BaCuBiAs [P4/nmm] by r2SCAN+rVV10 => states at the Fermi level per eV per atom of its element (Ba 5d) 0.36, states at the Fermi level per eV per atom of its element (Cu 3d) 0.27, states at the Fermi level per eV per atom of its element (Bi 6s) 0.040, states at the Fermi level per eV per atom of its element (Bi 6p) 0.55, states at the Fermi level per eV per atom of its element (As 4s) 0.016, states at the Fermi level per eV per atom of its element (As 4p) 0.71
La2PtO2 [I4/mmm] by r2SCAN meta-GGA => r2SCAN gap without the coupling 1.38 eV
Ti2NiIn [P4/mmm] by r2SCAN meta-GGA => log moment slope with log volume 1.36, hydrostatic bulk modulus 121 GPa
Cu2HfSeS2 [C2/m] by r2SCAN + spin-orbit coupling => r2SCAN gap with the coupling 0.51 eV
CsNa2CuS2 [I4/mmm] by HSE06 hybrid DFT => calculated least direct gap 3.83 eV, calculated band gap with spin-orbit coupling 3.24 eV
Ag3IrCl2F6 [C2/m] by r2SCAN meta-GGA => volume 16.8 Å³/atom
Mg5Rh2 [R-3m] by r2SCAN meta-GGA => interband ε2 (0.5 eV) 28, interband ε2 (0.75 eV) 53, interband ε2 (1 eV) 30, interband ε2 (1.25 eV) 27, interband ε2 (1.5 eV) 22, interband ε2 (2 eV) 14
Y2VZnN [P4/mmm] by r2SCAN meta-GGA => shear modulus 68.9 GPa, Young's modulus 169 GPa, Poisson ratio 0.23, density 5.48 g/cm³, hydrostatic bulk modulus 101 GPa, universal anisotropy index 0.47
SrAg5Al7 [Imm2] by r2SCAN meta-GGA => formation energy -0.15 eV/atom
Ti2NiGa [P4/mmm] by r2SCAN meta-GGA => nearest neighbours (Ti–Ni) 2.62 Å, nearest neighbours (Ga–Ga) 2.76 Å
CdO (cadmium(II) oxide) [P6_3/mmc] by r2SCAN meta-GGA => elastic constant (C11) 145 GPa, elastic constant (C12) 122 GPa, elastic constant (C13) 91.1 GPa, elastic constant (C33) 183 GPa, elastic constant (C44) 39.8 GPa
Ce2Mo2C3 [C2/m] by r2SCAN meta-GGA => electrons per atom (filled shells, Ce 5d) 2.3, electrons per atom (filled shells, Ce 4f) 1.0, band centre from the Fermi level (filled shells, Ce 4f) -0.91 eV, electrons per atom (filled shells, Mo 4d) 4.9, band centre from the Fermi level (filled shells, Mo 4d) -2.97 eV, electrons per atom (filled shells, C 2p) 3.0